Simulation summary

Q: What does HSEsol give for S-site Cl (Cl_S) (3-fold site) in a sheet of zirconium trisulfide (8.33% Cl-doped) (remark: doubtful)?
A: The vacuum work function is 5.9 eV.

Q: What does r²SCAN give for Co8Ga (space group No. 139)?
A: The magnetic moment per atom is 1.6 μB/atom.